(0001)-oriented wurtzite Al$_{0.67}$Sc$_{0.33}$N between short-circuited nitrogen-terminated NbN(111) electrodes, film thickness 8 cation planes, less abundant cation ordered in zigzag chains, rock-salt-structured NbN strained in-plane to match the film, atomically sharp interfaces, single-domain state
functional: PBEsol with a finer k-mesh on r²SCAN+rVV10 geometries
remark: the same calculation in r2SCAN+rVV10 missed its lab check; the electrode is strained by up to 5.0%; an electrode reconstructed; includes any change in the interface's bonding
ΔΦ$_B$ for electrons (P away from electrode − P toward electrode): 0.11 eV

a-InGaZnO$_4$, hydroxyl's O at interstitial H (charge -1; with two electrons trapped on metals)
functional: r²SCAN
remark: such values missed their lab check; a learned potential made the glass; some sites may ionize in a larger cell; some sites aren't minima in HSE06; most sites include a lasting rearrangement of the glass; most sites are probably less stable than at charge +1
absolute value of C_Q(¹⁷O), averaged over 63 sites: 5.68 MHz
minimum absolute nuclear quadrupole coupling constant C_Q of oxygen-17 among 63 sites: 3.89 MHz
maximum magnitude of the ¹⁷O quadrupolar coupling constant C_Q over 63 sites: 7.53 MHz
¹⁷O NQCC (C_Q) magnitude scatter (1σ, N = 63 sites): 0.85 MHz
size of the quadrupole coupling C_Q of ¹⁷O (mean over the 4 sites where it's bonded to 2 Ga): 6.15 MHz
¹⁷O NMR quadrupolar coupling magnitude abs(C_Q), averaged over the 3 sites with 2 O–Ga and 1 O–Zn bonds each: 5.17 MHz

PH3 adsorbed on amorphous SiO2 with 4.1 OH per nm², coverage 0.69 per nm², intact
functional: r²SCAN+rVV10
remark: this method missed its lab check; one small patch, and a learned potential made the glass; the surface is metastable, as it has a lower form
binding energy to the surface (negative if bound): -0.48 eV

wet chemical oxidation of the Si-Ge bond in SiGe (cluster model SiH(GeH$_3$)(SiH$_3$)-GeH$_3$) by HO$_2$⁻ in water, microsolvated by 3 additional H2O, c(etchant) = 1 mol/L, oxidation in multiple steps
functional: ωB97M-V/C-PCM//B3LYP-D4
remark: this method missed its lab check; ωB97M-V's barriers for Ge and SiGe are far above those from measured etch rates
Gibbs free energy barrier at 25 °C (largest rise from the reactants or any preceding minimum): 44.7 kJ mol⁻¹
lg(k/s⁻¹) per bond from Eyring theory at 25 °C and c(etchant) = 1 mol/L: 5.0

wurtzite-structure AlN with 16.7% of its cation sites occupied by Cr, zero external stress, single Al$_{40}$Cr$_8$N$_{48}$ SQS cell, concerted ferroelectric switching via layered hexagonal geometry
functional: HSE06 on r²SCAN+rVV10 geometries
remark: not checked against measurements; an electronic state is unsure
polarisation switching barrier: 101.6 meV per formula unit

bare (001) surface of monoclinic HfO$_2$, O atom (in O2; bonded to O, and to 2 Hf of the surface; O-O 1.40 Å, O-surface Hf 2.19 to 2.30 Å) of reacted O3 (split into O2 (on Hf) and O (on Hf and O)), adsorbed at an areal density of 0.95/nm²
functional: PBEsol ΔSCF on r²SCAN+rVV10 geometries
remark: not checked against measurements; the surface is metastable, as it has a lower form; other products may be lower; less sure, as electrons probably drifted into a level that the hole pulls down
ΔBE(O 1s) vs. O bonded to O in O$_3$(g): -3.31 eV

Pt in place of one Ir atom 2.2 Å below the Ir(111) surface
functional: BEEF-vdW on rescaled rev-vdW-DF2 geometries
remark: the same calculation in rev-vdW-DF2 missed its lab check on pure metals
formation energy of substitutional Pt on the Ir site (referenced to the elemental solids): 0.30 eV
E$_{seg}$ (vs. equivalent site 4.4 Å deep, negative when this site is preferred): 0.06 eV

RhSi in Pnma, v$_{\mathrm{Si}}$
functional: r²SCAN + transition-state theory with r²SCAN vibrations
remark: this method missed its lab check on diffusion in compounds
log10(D$_{defect}$,a / cm² s⁻¹) at 300 °C: -16.1

CH$_3$C* → CH$_2$C* + H* on the Mo/Si-terminated (110) surface of tetragonal MoSi$_2$
functional: rev-vdW-DF2
carbon-hydrogen distance in the activated complex (bond being broken): 1.83 angstrom
transition-state imaginary-mode wavenumber with immobile slab atoms, sign dropped: 591 1/cm
net Bader charge of the adsorbate at the transition state: -1.81 e
ZPE correction to the forward barrier: -0.13 eV

AlEt3 adsorbed on bare anatase TiO2(101), coverage 0.86 per nm², reacted: split into AlC4H10 (on O and Ti) and C2H5 (on O), 1 Al-C bond opened
functional: rev-vdW-DF2//r²SCAN+rVV10
remark: not checked against measurements; electrons probably enter the slab's conduction band, so it's sensitive to the cell and method; counts from the monomer, though the vapour can be largely dimers; other products may be lower
energy of reactive adsorption from the gas phase, negative for exothermic adsorption: -2.29 eV

gaseous PO(OH)2, name: dihydroxooxophosphorus
functional: binary-encounter-Bethe (BEB) theory on Hartree-Fock orbitals with an ωB97M-V threshold
remark: not checked against measurements
total electron ionization cross section at 70 eV: 6.94 Å²
total electron ionization cross section at 100 eV: 7.15 Å²
total electron ionization cross section at 200 eV: 6.16 Å²
total electron ionization cross section at 500 eV: 3.85 Å²
total electron ionization cross section at 1000 eV: 2.39 Å²

the gas-phase reaction SiMe3(OtBu) → SiMe3(OH) + Me2C=CH2
functional: r²SCAN-D4//PBE0-D3(BJ)
remark: not checked against measurements
ΔH^‡(298 K), single step: 215.2 kJ mol⁻¹

AlH on Mo(110)
functional: rev-vdW-DF2
remark: some starts fell apart, so it may be short-lived
smallest bond length between Al of the adsorbate and Mo of the surface: 2.55 angstrom
smallest bond length between H of the adsorbate and Mo of the surface: 1.87 angstrom
length of the Al–H bond in the adsorbed state: 1.78 angstrom

Si(110), with one H on each top Si atom, after adsorbing 3.2 H per nm², removal of one surface atom as SiH3(g), 1.25 nm² cell
functional: r²SCAN+rVV10
remark: not checked against measurements; a rebuilt layer, which a real surface needn't reach; an upper bound
removal energy at the easiest site found, with any ligands taken from the surface: 2.98 eV

Br$_2$ on a (2×2)-O overlayer at hcp hollows on Ru(0001), θ_O = 1/4 ML, coverage 0.99 per nm², reacted: split into 2 × Br (on Ru), 1 Br-Br bond opened
functional: r²SCAN+rVV10
net atomic (Bader) charge on the original adsorbate atoms: -0.62 e
work function shift upon adsorption: -0.25 eV

gaseous Ti(NEt2)⁺, triplet, rearranged, cation of: (diethylamido)titanium
functional: PBE0-D3(BJ)//ωB97X-D3(BJ)
remark: the singlet is spin-contaminated, so the true gap is probably about twice this
singlet–triplet splitting ΔE$_{ST}$ (singlet minus triplet, no ZPE): 0.39 eV